Task: estimate the r2SCAN + T-matrix and Boltzmann transport result for P on Si's site in zinc-blende GeSi (F-43m) (ordered model, charge +1, no free-carrier scattering, 1e20 defects/cm³) (remark: this method missed its lab check on dopants that give free carriers; the real, disordered material conducts heat much less well).
Answer: average inverse phonon lifetime due to defects at 0.5 THz 0.00025 ns⁻¹, average inverse phonon lifetime due to defects at 1 THz 0.0062 ns⁻¹, average inverse phonon lifetime due to defects at 1.5 THz 0.048 ns⁻¹, average inverse phonon lifetime due to defects at 2 THz 0.24 ns⁻¹, average inverse phonon lifetime due to defects at 3 THz 5.8 ns⁻¹ and average inverse phonon lifetime due to defects at 4 THz 4.7 ns⁻¹

Q: What does RPBE give for copper incorporated on the aluminum sublattice in B2 NiAl (Pm-3m, #221) (remark: not checked against measurements)?
A: The Ω<sub>rel</sub> is -1.4 Å³, the biaxial strain coefficient of the formation energy, (001) plane, tensile strain positive is 9 meV/% and the strain coefficient of the formation energy for uniaxial stress along [100], tension positive is 3 meV/%.

Task: estimate the rev-vdW-DF2 result for SOCl2 adsorbed on bare Ru(0001) (coverage 0.99 per nm², reacted: split into SO (on Ru) and 2 × Cl (on Ru), 2 S-Cl bonds opened) (remark: the same calculation in r2SCAN+rVV10 missed its lab check).
Answer: reactive adsorption energy relative to the gas-phase molecule (negative = exothermic) -6.58 eV

Q: What does r²SCAN give for Hf<sub>2</sub>Si (I4/mcm, #140) (remark: not checked against measurements)?
A: The electron-phonon coupling strength λ is 0.256, the transport electron-phonon coupling constant λ<sub>tr</sub> along a is 0.254, the transport EPC constant λ<sub>tr</sub> (c axis) is 0.301 and the logarithmic average phonon frequency ω<sub>log</sub> is 16.8 meV.

Task: estimate the transition-state theory on r2SCAN+rVV10 result for tricarbonyl(trimethylenemethane)ruthenium adsorbed on a full inhibitor layer of butanal (bound by butanal → C4H8O*; 0.9 per nm²) on amorphous Si<sub>3</sub>N<sub>4</sub> surface with 4.3 NH<sub>2</sub> nm⁻² and 4.3 NH nm⁻² (supercell area 1.16 nm², p<sub>gas</sub> = 10 Pa) (remark: not checked against measurements; one patch of a glass that a learned potential made; the slab has a lower form; with estimated vibrations).
Answer: log10 of the fractional coverage of physisorbed or chemisorbed intact molecules in equilibrium with the gas at 250 °C, not counting reactions -7.2

Task: estimate the r2SCAN ΔSCF on r2SCAN+rVV10 geometries result for an F atom (bonded to Mo, and to 2 Ti of the surface) of intact adsorbed MoF6 on TiSi<sub>2</sub>(001) (Strukturbericht C54, clean surface) (areal coverage of 0.64 per square nanometer) (remark: not checked against measurements; the thin slab distorts; the surface is metastable, as it has a lower form; partly dissociated, with a bond stretched by over 18%; at best metastable, as a reacted form is lower; a bond of the surface opens).
Answer: BE(F 1s) + Φ(adsorbate-free surface) − BE(F 1s, F bonded to Mo in MoF<sub>6</sub> gas) -4.09 eV, initial-state contribution to the fluorine 1s chemical shift from fluorine bonded to molybdenum in MoF<sub>6</sub> vapour, corrected by adding the adsorbate-free substrate's work function -1.49 eV and final-state contribution to the F 1s core-level shift relative to F bonded to Mo in gas-phase MoF<sub>6</sub>, with the work function of the adsorbate-free surface added -2.60 eV

Task: estimate the HSE06 on r2SCAN geometries result for an O atom (bonded to 3 In and 1 Zn at 2.09 to 2.36 Å) in amorphous oxide with a metal composition of In:Ga:Zn = 3:1:2 (non-defective cell, melt-quench realization 4) (remark: such values missed their lab check; a learned potential made the glass).
Answer: ¹⁷O QCC (C_Q) 3.82 MHz

Q: What does PBE0-D3(BJ) give for the gas-phase reaction TaEtF4 → TaEtF3 + F?
A: The BDE at 298 K is 578.0 kJ mol⁻¹ and the ΔS(298 K, 1 bar) for the reaction is 149 J/(mol K).

Task: estimate the r2SCAN with HSE06 band edges result for arsenic incorporated on the selenium sublattice in ordered ZnSe<sub>0.25</sub>S<sub>0.75</sub> (P-43m, #215) (ordered alloy) (remark: this method missed its lab check).
Answer: maximum stable charge state 1 e and minimum stable charge state -1 e

Task: estimate the HSE06 (relaxed in HSE06) result for oxygen interstitial defect in amorphous In-Ga-Zn oxide of metal composition In:Ga:Zn = 3:1:1 (at a site where it rests at charge 0 as a peroxide ion, with O bonded to In at 2.16 Å, In at 2.19 Å, and O bonded to In at 2.16 Å, In at 2.19 Å, Zn at 2.48 Å) (remark: a learned potential made the glass; not checked against measurements, and a related check on crystals missed; one site in one model).
Answer: acceptor level (0/-1) below E<sub>c</sub> 0.59 eV, double acceptor level (-1/-2) below E<sub>c</sub> 0.76 eV, transition level (0/-2) above E<sub>v</sub> 1.52 eV, acceptor level (0/-1) above E<sub>v</sub> 1.60 eV and double acceptor level (-1/-2) above E<sub>v</sub> 1.43 eV

Q: What does rev-vdW-DF2 give for NiI2 adsorbed on Ni/Si-terminated NiSi(111) (remark: some starts fell apart, so it may be short-lived)?
A: The shortest Ni–Si bond length between adsorbate and surface is 2.22 Å, the shortest I–Si bond length between adsorbate and surface is 2.68 Å and the maximum Ni-I bond length within the adsorbate is 2.79 Å.

Task: estimate the rev-vdW-DF2//r2SCAN+rVV10 result for the reaction O-H* + EtI → O-C2H5* + HI (EtI = iodoethane) on methylated amorphous SiO<sub>2</sub> with 2.8 Si-CH<sub>3</sub>/nm² and 1.4 OH/nm² (model of SiOCH) (simulation cell cross-section 1.45 nm²) (remark: r2SCAN+rVV10 missed its lab check on barriers; one patch of a glass that a learned potential made; the slab may have a lower form).
Answer: E<sub>a</sub> from the adsorbed state 2.01 eV and saddle-point energy relative to the isolated reactants 1.48 eV